Calculated properties

1. CuGeF6 (space group P-1), neutral vacant Cu site, 32-atom simulation cell: r2SCAN+D3(BJ)-ATM M_tot per cell 5 Bohr magnetons, largest atomic spin magnetic moment 1.204 Bohr magnetons
2. HfZrPtS6 (space group P3m1), neutral vacant S site (site 6 of 6), 36-atom simulation cell: BEEF-vdW (remark: doubtful: the moment doesn't fit the electron count, so bands are partly filled on this k-mesh) M_tot per cell 1.867 Bohr magnetons, largest atomic spin magnetic moment 0.274 Bohr magnetons
3. Tl2AlF5 (space group Cmcm), Tl-site Pb, substitution level 1/8: LDA M_tot per cell 1 Bohr magnetons, largest atomic spin magnetic moment 0.722 Bohr magnetons
4. Ba2V3O9 (space group P2_1), O-site Cl (site 9 of 9), substitution level 1/18: PBEsol M_tot per cell 3 Bohr magnetons, largest atomic spin magnetic moment 1.160 Bohr magnetons
5. LuAlB2O6 (space group R-3), Al-site Zn, substitution level 1/4: PBEsol M_tot per cell 1 Bohr magnetons, largest atomic spin magnetic moment 0.114 Bohr magnetons
6. L12 MnNi3 (space group Pm-3m), Ni-site Mo, doped with 16.7% molybdenum: r2SCAN (remark: doubtful) M_tot per cell 7.426 Bohr magnetons, largest atomic spin magnetic moment 3.320 Bohr magnetons
7. ScIn2AlO6 (space group C2/m), O-site As (3-fold site), substitution level 1/24: TM M_tot per cell 1 Bohr magnetons, largest atomic spin magnetic moment 0.283 Bohr magnetons
8. tetragonal LaVO4 (space group I41/amd), Sr substituting for V, 1 in 6: mBEEF M_tot per cell 3 Bohr magnetons, largest atomic spin magnetic moment 0.777 Bohr magnetons
9. AgNCO (space group P21/m), W substituting for Ag, 1 in 8: TM M_tot per cell 5 Bohr magnetons, largest atomic spin magnetic moment 3.076 Bohr magnetons
10. ordered GeS1.5Se0.5 (space group Cm), Se-site I, substitution level 1/6: r2SCAN+D3(BJ) M_tot per cell 1 Bohr magnetons, largest atomic spin magnetic moment 0.124 Bohr magnetons
11. Y2ZnMnO6 (space group C2/m), neutral Zn vacancy, 40-atom cell: r2SCAN M_tot per cell 10 Bohr magnetons, largest atomic spin magnetic moment 2.485 Bohr magnetons
12. Mo3VSe4Te4 (space group P3m1), S substituting for Te (site 4 of 4), 25% S: LDA (remark: doubtful: the moment doesn't fit the electron count, so bands are partly filled on this k-mesh) M_tot per cell 0.766 Bohr magnetons, largest atomic spin magnetic moment 0.667 Bohr magnetons
13. two-layer pseudowollastonite (CaSiO3) (space group C2/c), Ca-site In (site 2 of 2), substitution level 1/6: r2SCAN+rVV10 M_tot per cell 1 Bohr magnetons, largest atomic spin magnetic moment 0.229 Bohr magnetons
14. BaCoSi (space group P4/nmm), neutral vacant Ba site, 24-atom simulation cell: PBEsol (remark: doubtful) M_tot per cell 2.063 Bohr magnetons
15. KSr2InBr6 (space group R3), Te substituting for Br (site 1 of 2), 1 in 18: r2SCAN+rVV10 M_tot per cell 1 Bohr magnetons, largest atomic spin magnetic moment 0.297 Bohr magnetons
16. chalcopyrite CdSiP2, Cd-site vanadium, substitution level 1/10: r2SCAN M_tot per cell 3 Bohr magnetons, largest atomic spin magnetic moment 2.341 Bohr magnetons
17. SnNb2MoS8 (space group P3m1), Nb-site Sb (site 2 of 2), substitution level 1/6: HSE06+D3(BJ) (remark: doubtful) M_tot per cell 3.859 Bohr magnetons
18. K2AuAsS4 (space group P21/m), neutral S-on-Au antisite, 32-atom cell: PBEsol M_tot per cell 1 Bohr magnetons, largest atomic spin magnetic moment 0.237 Bohr magnetons
19. orthorhombic MgGeN2 (space group Pna2_1), Mg-site Ag, substitution level 1/8: PBEsol M_tot per cell 0.982 Bohr magnetons, largest atomic spin magnetic moment 0.240 Bohr magnetons
20. InSiS3 (space group P-31m), Sb substituting for Si, 1 in 6: LDA (remark: doubtful: the moment doesn't fit the electron count, so bands are partly filled on this k-mesh) M_tot per cell 0.554 Bohr magnetons, largest atomic spin magnetic moment 0.065 Bohr magnetons
21. Cs2AuBi (space group Cmcm), neutral vacant Bi site, 32-atom simulation cell: LDA (remark: doubtful) M_tot per cell 0.000 Bohr magnetons, largest atomic spin magnetic moment 0.000 Bohr magnetons
22. BeAg2SiS4 (space group I-4), Si-site Sb, substitution level 1/5: r2SCAN+D3(BJ) M_tot per cell 1 Bohr magnetons, largest atomic spin magnetic moment 0.129 Bohr magnetons
23. LN-type ZnTiO3, Zn-site Mn, doped with 25% manganese: PBEsol+SOC M_tot per cell 5 Bohr magnetons, largest atomic spin magnetic moment 4.296 Bohr magnetons, maximum on-site orbital magnetic moment (absolute value) 0.002 Bohr magnetons
24. rhombohedral BaTiO3 (space group R3m), Cd substituting for Ti, 1 in 7: WC M_tot per cell 1.995 Bohr magnetons, largest atomic spin magnetic moment 0.138 Bohr magnetons
25. Ta3VN4 (space group P-6m2), neutral vacant vanadium site, 32-atom simulation cell: r2SCAN (remark: doubtful: the moment doesn't fit the electron count, so bands are partly filled on this k-mesh) M_tot per cell 1.266 Bohr magnetons, largest atomic spin magnetic moment 0.559 Bohr magnetons
26. CrTi2ZrN4 (space group I4/mmm), neutral Zr vacancy, 32-atom cell: PBEsol (remark: doubtful) M_tot per cell 9.419 Bohr magnetons
27. MnAlF5 (space group Cmcm), Al-site Ge, substitution level 1/6: PBEsol (remark: doubtful: the run may have ended in a false, metastable or unconverged electronic or spin state) M_tot per cell 29 Bohr magnetons
28. Ag2HgO4 (space group I41/a), Cd substituting for Ag, 1 in 8: DSH M_tot per cell 1 Bohr magnetons, largest atomic spin magnetic moment 0.254 Bohr magnetons
29. Mg5Ni3O8 (space group R-3m), neutral Ni-on-Mg antisite defect (site 1 of 3), 32-atom simulation cell: r2SCAN (remark: doubtful: two programs disagree under PBEsol) M_tot per cell 14 Bohr magnetons
30. Na2PbMnCl6 (space group R3), Mn-site Au, substitution level 1/4: PBEsol (remark: doubtful: the moment doesn't fit the electron count, so bands are partly filled on this k-mesh) M_tot per cell 14.64 Bohr magnetons, largest atomic spin magnetic moment 4.366 Bohr magnetons
31. NbOBr3 (space group P-42_1m), neutral vacant Br site (1-fold site), 40-atom simulation cell: rVV10 M_tot per cell 1 Bohr magnetons, largest atomic spin magnetic moment 0.221 Bohr magnetons
32. double perovskite Sr2AlTaO6, Ta-site Pd, substitution level 1/4: LDA (remark: doubtful: the moment doesn't fit the electron count, so bands are partly filled on this k-mesh) M_tot per cell 0.518 Bohr magnetons, largest atomic spin magnetic moment 0.109 Bohr magnetons